r2SCAN run on Co3RuNb2 (P6_3/mmc), (10-10)-oriented surface, 12.4 Å thick finished: magnetic moment per atom = 0.77 μB per atom
HSE06 run on BiPd2Ca2, (100)-oriented film, thickness ≈ 8 Å, indices referred to the ordered cell, Sr substituted for the outermost Ca finished: WF = 2.36 eV
r2SCAN+D3(BJ) run on SnPd5Te2 (Fmmm) finished: average DOS within approximately ±0.4 eV of the Fermi level = 0.402 states/eV per atom
PET-OMAD-S (machine-learned potential) run on Rh2PtIn (I4/mmm), (100) surface, 8.0 Å film finished: specific surface energy = 1.77 J m-2
rev-vdW-DF2 run on InPd7Ge2 (I4/mmm), (100)-oriented surface, 8.0 Å thick finished: calculated band gap = 0.00 eV
r2SCAN run on Sn2Ti5Zr (Pmm2) finished: enthalpy of formation = -0.30 eV/atom
PET-OMat-S (machine-learned potential) run on Ge5S2Se2Te (R3m) finished: lowest optical phonon frequency at Γ (imaginary shown as negative) = 36.48 cm^-1
r2SCAN run on Ga3AlP3As (Pmm2), neutral Ga vacancy (site 3 of 3), 32-atom cell (remark: doubtful: the moment doesn't fit the electron count, so bands are partly filled on this k-mesh) finished: total spin magnetic moment of the cell = 1.796 Bohr magnetons, maximum atom-resolved spin moment = 0.371 Bohr magnetons
HSEsol run on Cs2AgCl3 (Pnma), neutral H interstitial, 48-atom cell finished: calculated largest spacing between adjacent energy levels near the Fermi level = 1.690 eV, calculated HOMO-LUMO gap = 1.690 eV, total spin magnetic moment of the cell = 1 Bohr magnetons, maximum atom-resolved spin moment = 0.298 Bohr magnetons
r2SCAN run on Ti3TaNb2Ge4 (Amm2) finished: mean bond length at the Nb site for 4-fold coordination = 2.666 angstrom
vdW-DF-cx run on PdBaO3 (P6_3mc) (remark: doubtful: it includes the strain energy of another functional's geometry) finished: enthalpy of formation = -1.72 eV/atom
PBEsol run on Rb2GeBr2I2 (I4/mmm), (100)-oriented surface, 13.6 Å thick finished: specific surface energy = 0.17 J m-2
HSE06 run on Cd4ZnSe2Te3 (Cm) finished: cell volume per atom = 31.3 Å³ per atom
PBEsol run on Ru5NbTi4 (P4/mmm), (110)-oriented surface, 8.7 Å thick finished: average DOS within approximately ±0.2 eV of the Fermi level = 0.707 states/eV per atom
MS-B86bl run on Sc4O (Pm-3m), point defect W(Sc) (12-fold site), 1 out of 32 finished: average DOS within approximately ±0.4 eV of the Fermi level = 1.301 states/eV per atom
r2SCAN run on Zn5Pt6Mn (Cmmm), (010)-oriented surface, 18.1 Å thick (remark: not the ground state) finished: magnetic moment per atom = 0.38 μB per atom
r2SCAN run on RuMoWV (F-43m), (110)-oriented surface, 8.7 Å thick finished: average DOS within approximately ±0.2 eV of the Fermi level = 0.844 states/eV per atom
r2SCAN run on Si4C3Ge (Pmn21) finished: enthalpy of formation = 0.09 eV/atom
r2SCAN+rVV10 run on CrSeBr (P3m1), sheet, 3 layers (remark: doubtful) finished: IP = 4.64 eV
PBEsol run on Mo4Ta5 (I4/mmm), (110)-oriented surface, 13.6 Å thick finished: WF = 4.76 eV
rVV10 run on Sb2Se (P-3m1), neutral point defect B(i), Sb-rich limit, 36-atom supercell finished: E_f = 2.39 eV
HSE06 run on Zn2Hg2CdTe5 (Cm), neutral point defect V(Hg) (site 1 of 2), supercell of 30 atoms finished: calculated largest spacing between adjacent energy levels near the Fermi level = 0.877 eV, calculated HOMO-LUMO gap = 0.000 eV
PBEsol run on AlMo3V3 (P-1), (100)-oriented surface, 10.2 Å thick finished: average DOS within approximately ±0.2 eV of the Fermi level = 0.868 states/eV per atom
r2SCAN+rVV10 run on GaTi3N2 (P6_3/mmc), neutral point defect V(Ga), 48-atom supercell, elemental reference states finished: E_f = 3.09 eV